At the r²SCAN level, the Pr2Ni5B4(001) surface (C2/m) (half a plane of Ni termination above Pr) shows a surface formation energy of 1.43 J m-2.

According to r²SCAN, the Ba2RuO2Se2(20-1) surface (C2/m) (Ba termination above O) has a surface formation energy of 0.64 J m-2.

According to r²SCAN, the W2NiB2(112) surface (Immm) (B termination above W) has a surface formation energy of 3.16 J m-2.

At the r²SCAN+rVV10 level, the Ba3InSe4Cl(112) surface (I4/mcm) (half a plane of In2Cl2 termination above Se) shows a surface formation energy of 0.54 J m-2.

At the r²SCAN level, the (131) surface of Sc6AsS5 (C2/m) (ending in Sc6AsS5 over Sc6AsS5) shows a surface formation energy of 0.65 J m-2.

At the r²SCAN level, the (010) surface of Sc2CrC3 (Pbam) (ending in C over Sc) shows a surface formation energy of 2.17 J m-2.

At the r²SCAN level, the (103) surface of ZrMnSi2 (Immm) (ending in half a plane of ZrSi2 over half a plane of Mn, half a plane of ZrSi2 and 2 Si) shows a surface formation energy of 1.82 J m-2.

At the r²SCAN+rVV10 level, the Mg2CdSeS2(110) surface (Cmc2_1) (MgS termination above CdSe) shows a surface formation energy of 0.61 J m-2.

According to r²SCAN, the (0001) surface of Zr4C2TeSe (P-6m2) (ending in half a plane of Te over Zr) has a surface formation energy of 0.99 J m-2.

At the r²SCAN level, the (111) surface of B2 ZrPd (Pm-3m) (ending in half a plane of Zr over Pd) shows a surface formation energy of 1.66 J m-2.

According to r²SCAN+rVV10, the LiSrBi(001) surface (Pnma) (Sr termination above Bi) has a surface formation energy of 0.77 J m-2.

According to r²SCAN, the CuAu-ordered InGaP2(112) surface (P termination above InGa) has a surface formation energy of 0.77 J m-2.

According to r²SCAN+rVV10, the (001) surface of KNdGeS4 (P21) (ending in K over S) has a surface formation energy of 0.25 J m-2.

At the r²SCAN level, the La6MoO12(0001) surface (R-3) (3 O termination above 3 O and 3 La) shows a surface formation energy of 0.68 J m-2.

According to r²SCAN, the SrPtIn2(001) surface (Cmcm) (In termination above SrPt) has a surface formation energy of 0.97 J m-2.

At the r²SCAN+rVV10 level, the Sc3Sb2Te(010) surface (Immm) (Sc3Sb2Te termination above Sc3Sb2Te) shows a surface formation energy of 0.68 J m-2.

According to r²SCAN, the β-aluminum titanate(011) surface (Cmcm) (O termination above TiO) has a surface formation energy of 0.99 J m-2.

According to r²SCAN, the Ba2MgB2S6(001) surface (C2/m) (Ba termination above 2 S) has a surface formation energy of 0.24 J m-2.

According to r²SCAN+rVV10, the MgIn2SnAs4(001) surface (I-42m) (half a plane of In termination above 2 As) has a surface formation energy of 0.88 J m-2.

At the r²SCAN+rVV10 level, the 3R-tantalum carbosulfide(0001) surface (S termination above Ta) shows a surface formation energy of 0.20 J m-2.

According to r²SCAN, the Ta5Mn(100) surface (P4/mmm) (half a plane of Ta termination above Ta2Mn) has a surface formation energy of 3.01 J m-2.

At the r²SCAN level, the Zr4GeSi(100) surface (P4/mcc) (half a plane of Ge termination above Zr) shows a surface formation energy of 2.29 J m-2.

According to r²SCAN, the Ti5CN4(011) surface (Immm) (half a plane of Ti termination above N, Ti, N, Ti and C) has a surface formation energy of 2.25 J m-2.

According to r²SCAN, the PdAuBi2(10-11) surface (P-3m1) (half a plane of Pd termination above Bi) has a surface formation energy of 0.68 J m-2.

At the r²SCAN+rVV10 level, the CuInSiTe4(100) surface (I-4) (half a plane of Te termination above half a plane of Te and CuInSi) shows a surface formation energy of 0.50 J m-2.

According to r²SCAN, the Fe3Co4Si(114) surface (I4/mmm) (Fe3Co4Si termination above Fe3Co4Si) has a surface formation energy of 2.51 J m-2.

At the r²SCAN level, the CaNi2P2(101) surface (I4/mmm) (half a plane of Ca termination above Ni) shows a surface formation energy of 1.29 J m-2.

At the r²SCAN level, the (0001) surface of Sr3RhTi2O9 (P-3m1) (ending in half a plane of Rh over SrO3) shows a surface formation energy of 1.77 J m-2.

At the r²SCAN level, the Sr2Ga2S5(001) surface (Pbca) (half a plane of Sr termination above half a plane of Sr and S) shows a surface formation energy of 0.65 J m-2.

According to r²SCAN+rVV10, the Ba2SbTeSe5(100) surface (Cmc2_1) (Ba2SbTeSe5 termination above Ba2SbTeSe5) has a surface formation energy of 0.47 J m-2.

At the r²SCAN level, a (110) slab of purple plague (AuAl2) (half a plane of AuAl2 termination above AuAl2) shows a surface formation energy of 1.38 J m-2.

At the r²SCAN level, the RbEr2Cu3S5(130) surface (Cmcm) (Cu termination above Rb) shows a surface formation energy of 0.45 J m-2.